Calculated properties

* amorphous HfO2 with 6.7 OH per nm², Hf atom (bonded to 4 O, and to 3 O of the surface) of intact adsorbed Hf(OMe)4, coverage 0.84 per nm²: r2SCAN+rVV10 (remark: one small patch, and a learned potential made the glass) shortest Hf-O bond distance 2.00 Å, max. Hf-O bond distance 2.22 Å, shortest Hf–O bond length to the surface 2.18 Å, maximum bond length r$_{max}$(Hf–O_surf) 2.32 Å, height above the topmost non-hydrogen atom of the adsorbate-free surface -1.8 Å
* SiO2 on Si(110), O atom (bonded to 2 Si at 1.58 to 1.80 Å with an angle of 132°; 0.0 Å from the defect's centre; 5.8 Å into the amorphous SiO2 from the interface) at an O dangling bond (backed by one Si) (charge -1; 5.8 Å into the amorphous SiO2 from the interface) in a stack: r2SCAN ΔSCF on HSE06 geometries (remark: atoms' shifts narrowly missed their lab check; one small model of the interface; atoms move off their sites) E$_{B}$(O 1s, with defect) − E$_{B}$(O 1s, same atom without defect) -2.83 eV
* bare Rh(111), Cl atom (in Cl4Mo; bonded to Mo, and to 2 Rh of the surface; one of 2 alike) of the adsorbed product of the step MoCl5 → MoCl4* + Cl*, coverage 1.01 per nm²: r2SCAN ΔSCF on r2SCAN+rVV10 geometries (remark: its lab check passed, but had no case like this; the product may have lower forms) chlorine 2p3/2 electron binding energy below the Fermi level after calibration against a single experimental peak 198.58 eV
* Si$_{3}$N$_{4}$ (amorphous, 4.3 NH$_{2}$ + 4.3 NH per nm²), Al atom (bonded to 2 C and Cl, and to N of the surface) of intact adsorbed AlMe2Cl, adsorption density 0.86 nm⁻²: HSE06 ΔSCF on r2SCAN+rVV10 geometries (remark: its lab check passed, but had no case like this; one small patch, and a learned potential made the glass; the surface is metastable, as it has a lower form; its calibration, in a metal, may not carry over) binding energy E$_{b}$ of the aluminum 2p3/2 level with respect to the vacuum level of the surface without adsorbates (calibrated to one measured line) 76.95 eV
* reactant adduct of the vapor-phase abstraction step In(CH$_{3}$)$_{3}$ + Cl → In(CH$_{2}$)(CH$_{3}$)$_{2}$ + HCl, doublet state: r2SCAN-D4//ωB97X-D3(BJ) (remark: not checked against measurements) relative enthalpy ΔH at 298 K (isolated reactants taken as zero) -206.6 kJ mol⁻¹
* CF2 adsorbed on fluorinated anatase TiO2(101), with 5.2 terminal F and 5.2 bridging F per nm², coverage 0.86 per nm², intact: HSE06-D3//r2SCAN+rVV10 (remark: not checked against measurements; at best metastable, as a reacted form is lower in r2SCAN+rVV10) ΔE$_{ads}$ (negative means binding) -0.11 eV
* the reaction Mo((CH3)3CN)2(N(CH3)2)2* → Mo((CH3)3CN)2(N(CH3)2)* + N(CH3)2* on Mo(110) precovered with 1.7 N(CH3)2 per nm², 1.75 nm² cell: harmonic transition-state theory on RPBE//rev-vdW-DF2 (remark: may be too fast, as any rise to the separated fragments isn't counted) log10 of the unblocked reaction probability per gas-surface encounter at 300 °C (no blocking by the layer) -19.2
* tetragonal P42/nmc phase of ZrO$_{2}$ with 6.25% Ce on cation sites, the dopants filling neighbouring cation planes one after another, planes normal to the polar phase's c axis, Zr$_{30}$Ce$_{2}$O$_{64}$ supercell, zero stress: r²SCAN (remark: the same calculation in r2SCAN+rVV10 missed its lab check) direction-averaged clamped-strain static permittivity 55.9, smallest principal component of the clamped static dielectric tensor 19.2, middle eigenvalue of the static dielectric tensor at fixed strain 72.9, largest eigenvalue of the static dielectric tensor at fixed strain 75.7